- near-interface V_O–N defect in the m-HfO2(001)/a-SiO2 stack, located in the monoclinic-phase HfO2, 0.8 Å off interface #2: DFT (r2SCAN) (remark: one site in one model; includes a wider rearrangement of the stack; the same calculation in HSE06 missed its lab check) defect level (+3/+2) measured from the valence band edge of monoclinic HfO2 0.95 eV, defect level (+2/+1) measured from the valence band edge of monoclinic HfO2 1.60 eV